Computed values

At the r2SCAN meta-GGA level, an O atom (bonded to 2 In and 2 Zn; 3.94 Å from the defect) at an O vacancy holding two H (charge 0; as two H on metals; the missing O was bonded to 3 In and 1 Zn; nearest metals Zn at 2.1 Å, In at 2.2 Å, In at 2.3 Å, In at 2.5 Å and Zn at 3.1 Å) in amorphous mixed oxide of indium, gallium and zinc in the atomic proportions 4:2:3 (remark: not checked against measurements; a learned potential made the glass; with the core hole its sign may differ) shows an initial-state contribution to the O 1s binding energy shift from the average over O atoms in the defect-free film of 0.21 eV and an initial-state contribution to the O 1s binding energy shift, referenced to the same atom with no defect present of 0.11 eV.
According to ωB97M-V//ωB97X-D3(BJ), the gas-phase dissociative ionization e⁻ + Ta(NtBu)(NEtMe)3 → Ta(NtBu)(NEtMe)2 + NEtMe⁺ (rearranged) + 2 e⁻ (remark: not checked against measurements) has a 0 K thermochemical threshold energy of 9.19 eV.
At the PBEsol on r²SCAN+rVV10 geometries level, a Pca2_1 Hf0.5Zr0.5O2 (101) slab in vacuum (8 cation layers) (polar axis c, Hf and Zr in alternate planes, with 2 H2O taken up on each face and 1 × (H⁺ taken off on the positive face and H⁺ added on the negative face) per 37 Å² cell) (remark: not checked against measurements; sensitive to the arrangement of H) shows a vacuum level difference between the polar faces (positive minus negative) of 1.16 eV.
According to PBE0-D3(BJ), the gas-phase reaction SnMe3Br → SnMe3 + Br has a reactant Sn-Br distance to the leaving group of 2.509 Å, a total Mayer-Wiberg bond order to the leaving ligand of 0.82, a relaxed force constant of the cleaved bond, before cleavage of 167 N/m, a QTAIM charge of the leaving ligand in the reactant of -0.59 e and an electronic dissociation energy to frozen fragments of 385 kJ/mol.
According to BEEF-vdW on rescaled rev-vdW-DF2 geometries, Hf in place of one Ni atom 0.7 Å below the Ni-terminated δ-Ni2Si(100) surface (axes b < a < c) (remark: the same calculation in rev-vdW-DF2 missed its lab check on pure metals; reference state: a whole plane shifted sideways, so it may depend on the slab's size) has a seg. energy (ref. like site at depth 3.8 Å, negative favors this site) of -0.31 eV.
According to DFT-LDA, AlN (wurtzite), Y content 8.33% of cation sites (stress-free, one quasi-random Al44Y4N48 cell, uniform polarization reversal through the layered hexagonal structure) has a Psp (half the switching charge along c) of 127.7 μC cm⁻².
At the HSE06 on r²SCAN+rVV10 geometries level, ilmenite-type AgNbO3 (stress-free) (remark: not checked against measurements; the ilmenite-type cell's phonons weren't tested) shows an E − E_perovskite of -116.6 meV per formula unit.
According to HSE06 on r²SCAN+rVV10 geometries, a T-phase (P42/nmc) ZrO2 (112) film with 8 layers of metal ions and vacuum on both sides (indexed on a 3.6 × 3.6 × 5.2 Å cell, in-plane lattice relaxed, with areas as cut, bare) (remark: not checked against measurements; the film left that phase as it relaxed, and what it became depends on the search) has a surface excess energy per unit area relative to the parent crystal, averaged over both sides of 1.140 J m⁻², an E − E(bulk monoclinic P21/c) of 424.3 meV per cation and an absolute value of the vacuum-level discontinuity across the film of 0.00 eV.
According to PBEsol ΔSCF on r²SCAN+rVV10 geometries, a C atom (in C4H13AlN; bonded to 3 H and N; one of 2 alike) of reacted AlH3(NEtMe2) (split into C4H13AlN (on Cu) and H (on Cu)) on bare Cu(111) (coverage 1.14 per nm²) (remark: its lab check passed, but had no case like this; other products may be lower; the hole is probably overscreened in this small cell) has an EB(C 1s) (EF = 0, calibrated to one experimental line) of 286.52 eV.
According to PBE0-D3(BJ)//ωB97X-D3(BJ), the gas-phase dissociative ionization e⁻ + InMe2(vinyl) → InMe(vinyl)⁺ + CH3 + 2 e⁻ (remark: not checked against measurements) has a 0 K thermochemical threshold energy of 8.50 eV.
According to r2SCAN meta-GGA, a Ga atom (with a share of the trapped electrons; neighbours O at 1.87, 1.91 and 1.92 Å; nearest metal In at 2.66 Å; 1.61 Å from the defect) at an O vacancy (charge 0; the missing O was bonded to 3 In and 1 Ga; nearest metals Ga at 1.6 Å, In at 1.8 Å, In at 2.4 Å, In at 2.7 Å and In at 3.4 Å) in amorphous In-Ga-Zn oxide (In:Ga:Zn = 3:1:1) (remark: such values missed their lab check; a learned potential made the glass) has a ⁷¹Ga quadrupolar coupling constant C_Q of -16.9 MHz and a η (EFG) of 0.72.
According to harmonic transition-state theory on rev-vdW-DF2, the reaction Ta((CH3)3CN)(N(CH3)2)2* → Ta(N(CH3)2)2* + (CH3)3CN* on N-terminated ε-TaN(10-11) (remark: this method missed its lab check on barriers; the saddle has no imaginary mode on a rigid slab) has a log10 kf(200 °C) in s⁻¹ of 1.5, a log10 kf(300 °C) in s⁻¹ of 3.4, a log10 kf(400 °C) in s⁻¹ of 4.8 and a log10 of the reverse rate constant in s⁻¹ at 300 °C, per site at unit coverages of 2.4.